First-principles data

Re2 Sn1 Te8 W1 (Pm), at 2 GPa
functional: DFT (LDA)
electronic DOS in a window of about ±0.4 eV centered on the Fermi energy: 0.580 states/eV per atom

WS2 (Fd-3m)
functional: DFT (PBEsol)
electronic DOS in a window of about ±0.4 eV centered on the Fermi energy: 0.461 states/eV per atom

TiCrAlC (P3m1)
functional: DFT (PBEsol)
electronic DOS in a window of about ±0.4 eV centered on the Fermi energy: 0.616 states/eV per atom

Sc2Pt8SnSb (R3m), at 3 GPa
functional: DFT (PBEsol)
remark: doubtful: the average over energy may be far from the value at the Fermi level itself, and can even change the other way
electronic DOS in a window of about ±0.4 eV centered on the Fermi energy: 0.464 states/eV per atom